First-principles data

gas-phase dissociation GeH3(hmds)⁻ → GeH2(hmds)⁻ + H, hmds: bis(trimethylsilyl)amido by ωB97M-V//ωB97X-D3(BJ) (remark: not checked against measurements; the ion is at best metastable) => dissociation energy at 0 K 0.97 eV
gas-phase dissociation MnCp(C2H4)(CO)2⁺ → MnCp(C2H4)(CO) + CO⁺ by ωB97M-V//ωB97X-D3(BJ) (remark: not checked against measurements; the double hybrid and the other functionals disagree; a ground state's spin is unsure) => dissociation energy at 0 K 8.81 eV
the gas-phase dissociation Sn(hmds)(OH)⁻ → Sn(hmds) + OH⁻, hmds: bis(trimethylsilyl)amido by ωB97M-V//ωB97X-D3(BJ) (remark: not checked against measurements) => dissociation energy at 0 K 3.19 eV
gas-phase dissociation YCl2(NMe2)⁻ → YCl2⁻ + NMe2 by ωB97M-V//ωB97X-D3(BJ) (remark: not checked against measurements) => dissociation energy at 0 K 3.15 eV
gas-phase dissociation Pt(vtms)(CO)2⁺ → Pt(vtms)(CO) + CO⁺, vtms: vinyltrimethylsilane by ωB97M-V//ωB97X-D3(BJ) (remark: not checked against measurements) => dissociation energy at 0 K 7.54 eV
gas-phase dissociation TeCl(OSiMe3)⁻ → Te(OSiMe3) + Cl⁻ by ωB97M-V//ωB97X-D3(BJ) (remark: not checked against measurements) => dissociation energy at 0 K 1.26 eV
the gas-phase dissociation ScH(NEtMe)2⁻ → ScH(NEtMe) + NEtMe⁻ by ωB97M-V//ωB97X-D3(BJ) (remark: not checked against measurements) => dissociation energy at 0 K 3.44 eV
the gas-phase dissociation NbF4(OiPr)⁻ → NbF4 + OiPr⁻ by ωB97M-V//ωB97X-D3(BJ) (remark: not checked against measurements) => dissociation energy at 0 K 3.80 eV